Simulation summary

compound, system, theory, remark, result
Si on C's site near the interface of SiO2 on 4H-SiC(1-100), "1.9 Å into the 4H-SiC from interface 1, at a site bonded to 4 Si", HSE06, one site in one model, "spin-only total magnetic moment of the supercell, charge state +1 1 μ_B; d_min of the Si atom (bond to Si, q = +1) 2.178 Å; net atomic charge on the Si atom from IAO population analysis, charge state +1 -0.20 e; Hirshfeld spin moment of the Si atom carrying the most spin, charge state +1 0.24 μ_B"
an O vacancy near the interface of amorphous Al2O3 on bixbyite In2O3(001), "4.0 Å into the amorphous Al2O3 from interface 1, at a site bonded to 3 Al", HSE06, one site in one model, "spin-only total magnetic moment of the supercell, charge state +1 1 μ_B; d(Al–Al), shortest across the vacancy in the +1 charge state 2.90 Å; Hirshfeld spin moment of the Al atom carrying the most spin, charge state +1 0.38 μ_B"